Within r²SCAN shifted to the HSE06 gap + SOC, PbCdIn$_2$Cl$_6$ (P4mm) is found to have a long-wavelength index of refraction of 2.01, an ε$_{inf}$ of 4.03, a refractive index at a wavelength of 589 nm of 2.10, an optical birefringence (λ → ∞) of 0.026, a birefringence (λ = 589 nm) of 0.052 and a ν$_d$ of 14.

C$_{12}$H$_{16}$N$_2$O (P$\bar{1}$) was studied in r²SCAN+rVV10 shifted to the HSE06 gap, where its long-wavelength index of refraction equals 1.74, its ε$_{inf}$ equals 3.04, its refractive index at a wavelength of 589 nm equals 1.79, its optical birefringence (λ → ∞) equals 0.253, its birefringence (λ = 589 nm) equals 0.302 and its ν$_d$ equals 18.

Within r²SCAN shifted to the HSE06 gap + SOC, Cs$_2$KBi$_2$Cl$_9$ (P321) is found to have a long-wavelength index of refraction of 1.92, an ε$_{inf}$ of 3.67, a refractive index at a wavelength of 589 nm of 2.01, an optical birefringence (λ → ∞) of 0.004, a birefringence (λ = 589 nm) of 0.003 and a ν$_d$ of 11.

Within r²SCAN+U shifted to the HSE06 gap, NiIrF6 (P-31c) is found to have a long-wavelength index of refraction of 1.76, an ε$_{inf}$ of 3.08, a refractive index at a wavelength of 589 nm of 1.91, an optical birefringence (λ → ∞) of 0.028, a birefringence (λ = 589 nm) of 0.051 and an absorption threshold for vertical transitions at α = 1 μm⁻¹ of 2.09 eV.

Sr$_2$MgSnO$_5$ (Cmc2$_1$) was studied in r²SCAN shifted to the HSE06 gap, where its long-wavelength index of refraction equals 1.86, its ε$_{inf}$ equals 3.45, its refractive index at a wavelength of 589 nm equals 1.89, its optical birefringence (λ → ∞) equals 0.063, its birefringence (λ = 589 nm) equals 0.066 and its ν$_d$ equals 35.

Within r²SCAN+rVV10 shifted to the HSE06 gap, C$_{10}$H$_{10}$CrO$_5$S (P$\bar{1}$) is found to have a long-wavelength index of refraction of 1.88, an ε$_{inf}$ of 3.55, a refractive index at a wavelength of 589 nm of 1.98, an optical birefringence (λ → ∞) of 0.142, a birefringence (λ = 589 nm) of 0.209 and a ν$_d$ of 11.

Within r²SCAN shifted to the HSE06 gap, In$_2$ZrF$_6$ (P$\bar{3}$m1) is found to have a long-wavelength index of refraction of 1.90, an ε$_{inf}$ of 3.61, a refractive index at a wavelength of 589 nm of 2.11, an optical birefringence (λ → ∞) of 0.362, a birefringence (λ = 589 nm) of 0.600 and an absorption threshold for vertical transitions at α = 1 μm⁻¹ of 2.76 eV.

Within r²SCAN+rVV10 shifted to the HSE06 gap, C12H12CoN10O10S2 (P-1) is found to have a long-wavelength index of refraction of 1.65, an ε$_{inf}$ of 2.72, a refractive index at a wavelength of 589 nm of 1.67, an optical birefringence (λ → ∞) of 0.161, a birefringence (λ = 589 nm) of 0.169 and a ν$_d$ of 51.

Ca$_3$(SO$_4$)$_3$·2H$_2$O (C2) was studied in r²SCAN shifted to the HSE06 gap, where its long-wavelength index of refraction equals 1.61, its ε$_{inf}$ equals 2.59, its refractive index at a wavelength of 589 nm equals 1.62, its optical birefringence (λ → ∞) equals 0.024, its birefringence (λ = 589 nm) equals 0.025 and its ν$_d$ equals 81.

Within r²SCAN shifted to the HSE06 gap, Na2CuPdF8 (Cmmm) is found to have a long-wavelength index of refraction of 1.60, an ε$_{inf}$ of 2.56, a refractive index at a wavelength of 589 nm of 1.64, an optical birefringence (λ → ∞) of 0.175, a birefringence (λ = 589 nm) of 0.217 and a ν$_d$ of 21.

La3CuSnS7 (P63) was studied in r²SCAN shifted to the HSE06 gap, where its long-wavelength index of refraction equals 2.53, its ε$_{inf}$ equals 6.42, its refractive index at a wavelength of 589 nm equals 2.69, its optical birefringence (λ → ∞) equals 0.072, its birefringence (λ = 589 nm) equals 0.090 and its ν$_d$ equals 12.

LaCrTaO$_6$ (P$\bar{3}$1c) was studied in r²SCAN+U shifted to the HSE06 gap, where its long-wavelength index of refraction equals 2.11, its ε$_{inf}$ equals 4.43, its refractive index at a wavelength of 589 nm equals 2.19, its optical birefringence (λ → ∞) equals 0.085, its birefringence (λ = 589 nm) equals 0.087 and its absorption threshold for vertical transitions at α = 1 μm⁻¹ equals 2.68 eV.